First-principles data

r2SCAN predicts that Mg3Ru2Ga3 in P-62m has a plasma frequency of 4.12 eV, a rms Fermi velocity of 4.59 ×10⁵ m/s, a resistivity times mean free path of 14.2 ×10⁻¹⁶ Ω m², a lowest plasma frequency of 3.97 eV, a highest plasma frequency of 4.40 eV and a resistivity times mean free path along best axis of 11.8 ×10⁻¹⁶ Ω m².